DFT results

According to HSE06+D3(BJ)//r²SCAN+rVV10, In_4 on fully CH$_3$-terminated Si(111) (one CH$_3$ on each top Si atom) (most favorable adsorption geometry found, cluster unreacted with the surface) (remark: the same calculation in r2SCAN+rVV10 missed its lab check) has a binding energy per atom against isolated adatoms (positive if bound) of 1.05 eV, a binding energy per atom against free atoms (positive if bound) of 1.43 eV and an energy to split into adsorbed clusters of 2 and 2 atoms of 1.74 eV.
According to DFT-PBEsol, a 5-atom Sb cluster on the bare TaC(100) surface (most favorable adsorption geometry found, cluster unreacted with the surface) (remark: the same calculation in r2SCAN+rVV10 missed its lab check) has a binding energy per atom against isolated adatoms (positive if bound) of -0.28 eV, an energy to detach one atom as an isolated adatom of -0.17 eV and a binding energy per atom against free atoms (positive if bound) of 3.32 eV.
At the rev-vdW-DF2 level, a 5-atom Fe cluster on bare GaN(10-10) (lowest form found, unreacted with the surface) (remark: the same calculation in r2SCAN+rVV10 missed its lab check; the intact adatom is only metastable) shows a binding energy per atom against isolated adatoms (positive if bound) of 1.05 eV.
At the RPBE level, a supported 6-atom Mn cluster on adsorbate-free C54-TiSi$_2$(001) (most favorable adsorption geometry found, cluster unreacted with the surface) (remark: the same calculation in r2SCAN+rVV10 missed its lab check; rests on an intact structure that is metastable against reacting with the surface; the thin slab distorts; the surface is metastable, as it has a lower form) shows a binding energy per atom against isolated adatoms (positive if bound) of 0.56 eV, an energy to detach one atom as an isolated adatom of 0.76 eV, a binding energy per atom against free atoms (positive if bound) of 2.72 eV, an energy to split into adsorbed clusters of 4 and 2 atoms of 0.60 eV and an energy to split into adsorbed clusters of 3 and 3 atoms of 0.09 eV.
According to r²SCAN+rVV10, a 5-atom Re cluster on the bare AlN(10-10) surface (most favorable adsorption geometry found, cluster unreacted with the surface) (remark: this method missed its lab check; a larger cell may hold a lower, longer shape) has a binding energy per atom against isolated adatoms (positive if bound) of 2.46 eV, an energy to detach one atom as an isolated adatom of 3.03 eV, an energy per atom relative to the bulk metal of 2.77 eV, a binding energy per atom against free atoms (positive if bound) of 5.19 eV and an energy to split into adsorbed clusters of 3 and 2 atoms of 2.96 eV.
According to DFT-PBEsol, Sb_5 on hydroxylated α-Al$_2$O$_3$(0001) (15.3 bridging OH nm⁻²) (most favorable adsorption geometry found, cluster unreacted with the surface) (remark: the same calculation in r2SCAN+rVV10 missed its lab check) has a binding energy per atom against isolated adatoms (positive if bound) of 1.93 eV, an energy to detach one atom as an isolated adatom of 1.25 eV, a binding energy per atom against free atoms (positive if bound) of 2.52 eV and an energy to split into adsorbed clusters of 3 and 2 atoms of 1.84 eV.
According to r²SCAN+rVV10, a 5-atom Zn cluster on monolayer 1T-PtSe2 (lowest form found, unreacted with the surface) (remark: this method missed its lab check; the flat form isn't level) has a binding energy per atom against isolated adatoms (positive if bound) of 0.36 eV, an energy to detach one atom as an isolated adatom of 0.61 eV, an energy per atom relative to the bulk metal of 0.99 eV, a binding energy per atom against free atoms (positive if bound) of 0.70 eV and an energy to split into adsorbed clusters of 3 and 2 atoms of 0.85 eV.
At the rev-vdW-DF2 level, a 1T-SnS$_2$-monolayer-supported Bi5 cluster (most favorable adsorption geometry found, cluster unreacted with the surface) (remark: the same calculation in r2SCAN+rVV10 missed its lab check; the intact adatom is only metastable) shows a binding energy per atom against isolated adatoms (positive if bound) of 1.06 eV and an energy to detach one atom as an isolated adatom of 1.28 eV.